Ba2CoLiN [P4/mmm] / PET-OMat-S (machine-learned potential) / energy of formation: -0.21 eV per atom